{"formula": "ordered In₀.₅Ga₀.₅As₀.₅P₀.₅", "sg": "R3m", "xc": "r2SCAN with the gap of HSE06, with independent particles", "highest principal refractive index n_max (1550 nm)": 3.27}
{"formula": "SnAu₈S₆", "sg": "Pna2₁", "xc": "r2SCAN with the gap of HSE06, with independent particles", "highest principal refractive index n_max (1550 nm)": 2.84}
{"formula": "3R-GaSe", "xc": "r2SCAN with the gap of HSE06, with independent particles", "highest principal refractive index n_max (1550 nm)": 2.74}
{"formula": "chalcopyrite CdSiAs₂", "sg": "I4̄2d", "xc": "r2SCAN+rVV10 with the gap of HSE06, with independent particles", "highest principal refractive index n_max (1550 nm)": 3.34}
{"formula": "BeZnS₂", "sg": "R3m", "xc": "r2SCAN with the gap of HSE06, with independent particles", "highest principal refractive index n_max (1550 nm)": 2.29}
{"formula": "PtGeSe", "sg": "Pca21", "xc": "r2SCAN+rVV10 with the gap of HSE06, with independent particles", "highest principal refractive index n_max (1550 nm)": 4.33}
{"formula": "GaS", "sg": "R3m", "xc": "r2SCAN with the gap of HSE06, with independent particles", "highest principal refractive index n_max (1550 nm)": 2.54}
{"formula": "wurtzite CdSe", "sg": "P63mc", "xc": "r2SCAN+rVV10 with the gap of HSE06, with independent particles", "highest principal refractive index n_max (1550 nm)": 2.51}
{"formula": "Ga₂SiTe", "sg": "I4̄2d", "xc": "r2SCAN with the gap of HSE06, with independent particles", "highest principal refractive index n_max (1550 nm)": 3.47}
{"formula": "Mg2ZnN2", "sg": "I4/mmm", "xc": "r2SCAN with the gap of HSE06, with independent particles", "highest principal refractive index n_max (1550 nm)": 2.14}
{"formula": "ScIn3S6", "sg": "R3", "xc": "r2SCAN+rVV10 with the gap of HSE06, with independent particles", "highest principal refractive index n_max (1550 nm)": 2.75}
{"formula": "Be₂CaP₂", "sg": "P3̄m1", "xc": "r2SCAN with the gap of HSE06, with independent particles", "highest principal refractive index n_max (1550 nm)": 3.02}